DFT results

| Crystal | Space group | Theory | Remark | Energy relative to the Fmmm phase [meV atom⁻¹] |
|---|---|---|---|---|
| YTaN2O | Ima2 | RPA@r²SCAN | doubtful: it includes the strain energy of another functional's geometry | -39.68 |